Calculated properties

* Sr4AgCu3 [Pmm2], +1% uniaxial strain along [100]: BEEF-vdW near-Fermi-level density of states (DOS, window half-width ≈ 0.2 eV) 0.572 states/eV per atom